r²SCAN+rVV10 predicts that SiHCl3 adsorbed on Si(100)-(2×1), with one F on each dimer atom (coverage 0.85 per nm², intact) (remark: at best metastable, as a reacted form is lower in r2SCAN+rVV10) has a shortest adsorbate-surface Si(ads)···F(surf) contact (non-bonded) of 3.10 Å, a largest Δd(Si-Cl) on adsorption of 0.009 Å and a largest Δd(Si-H) on adsorption of -0.002 Å.